Within r2SCAN with spin–orbit coupling, Pd2In [Pnma] (remark: not checked against measurements) is found to have an EPC constant λ of 0.265, a λtr along the a axis of 0.284, a λtr along the b axis of 0.251, a transport electron-phonon coupling constant λtr along c of 0.270 and a logarithmic mean phonon energy, ω_log of 10.9 meV.